First-principles data

Al substituting for Ru at the coincidence interface of RuAl(110) with Ti-terminated TiN(111), one antisite atom per 1.64 nm², matched at 13:21 surface cells, rotated by 11.3°, TiN strained by 1.7% and -1.2% by PBEsol (remark: not checked against measurements; an idealized interface, with no sites tried inside the TiN) -> segregation energy from a substitutional site in bulk RuAl (negative if bound) (most stable site) -0.16 eV
Ge substituting for Al at the Σ3 (111)[1-10] symmetric tilt grain boundary in CsCl-type RuAl, one solute atom per 0.62 nm² by PBEsol (remark: not checked against measurements) -> segregation energy from a substitutional site in bulk RuAl (negative if bound) (most stable site) 0.00 eV
Mn-for-Al substitution at the coincidence-type interphase boundary between (110)-oriented RuAl and (0001)-oriented Ti, 1 solute per 1.26 nm², 10:18 surface unit cell match, twist angle 5.3°, Ti strain -2.2% and -4.2% by r²SCAN (remark: not checked against measurements; an idealized interface, with no sites tried inside the Ti; a lower structure may exist; a lower, rearranged form isn't counted) -> segregation energy from a substitutional site in bulk RuAl (negative if bound) (most stable site) -0.02 eV